DFT results

Crystal & Symmetry & Case & Method & Remark & Result \\
\hline
Na3As & P63/mmc & - & DFT (PBEsol) & - & stiffness matrix element C44 10.30 GPa; Poisson's ratio (Hill) 0.253; aggregate compressional wave velocity V_P 4.183 km/s; transverse sound velocity v_t of the polycrystalline aggregate 2.405 km/s; Debye characteristic temperature from elastic data 272.9 K \\
AgF₂H & No. 166 & - & SevenNet-l3i5 (machine-learned potential) & - & stiffness matrix element C44 4.31 GPa; Poisson's ratio (Hill) 0.447; aggregate compressional wave velocity V_P 3.437 km/s; transverse sound velocity v_t of the polycrystalline aggregate 1.066 km/s; Debye characteristic temperature from elastic data 146.9 K \\
KSn₂PCl₆ & No. 123 & - & PET-OMAD-S (machine-learned potential) & - & Voigt–Reuss–Hill shear modulus 7.06 GPa; aggregate Young's modulus Y (VRH) 19.39 GPa; stiffness matrix element C11 62.31 GPa; stiffness matrix element C12 1.93 GPa; stiffness matrix element C13 10.95 GPa; stiffness matrix element C33 56.19 GPa \\
MoSSe & No. 187 & under biaxial strain of +1.5% in the (0001) plane, other dimensions fixed & GFN1-xTB (tight binding) & doubtful: it relaxed to a cell whose proportions differ from the given one's by over 8% & lowest zone-center optical phonon frequency (negative if imaginary) 16.53 cm-1 \\
Si₅Ge₂Sn₃ & No. 160 & -4.5% (0001) biaxial strain & DFT (r2SCAN) & - & D(E) averaged from about 0.2 eV below to about 0.2 eV above E_F 0.262 states/eV per atom \\
Th₂CoAu₃ & No. 187 & - & DFT (PBEsol) & - & formation enthalpy -0.45 eV per atom \\
antiperovskite Mn3AlN & Pm-3m & - & PET-OMat-S (machine-learned potential) & - & volume per atom 10.7 Å3/atom \\
SnGeSi₂O₈ & No. 47 & [100]–[001] shear strain: +1.5% & rigid-ion Morse (force field) & - & E_strain 0.646 meV per atom; shearing stress (τ) 1.452 GPa \\
Sr2SbTaO6 & I4/m & on the lattice of Ca2SbTaO6 & DFT (LDA) & - & calculated energy band gap 1.52 eV \\
HfZrW₂Mo₂ & No. 44 & - & SevenNet-0 (machine-learned potential) & - & formation enthalpy -0.27 eV per atom \\
ZrHfN₂ & No. 123 & - & DFT (PBE) & - & D(E) averaged from about 0.2 eV below to about 0.2 eV above E_F 0.307 states/eV per atom; ⟨v_F⟩ 10.13 10⁵ m/s \\
Al₂PAs & No. 160 & - & PET-OMAD-S (machine-learned potential) & - & stiffness matrix element C44 33.55 GPa; Poisson's ratio (Hill) 0.283; estimated Vickers hardness (empirical correlation) 5.818 GPa; aggregate compressional wave velocity V_P 6.438 km/s; transverse sound velocity v_t of the polycrystalline aggregate 3.544 km/s; Debye characteristic temperature from elastic data 422.1 K \\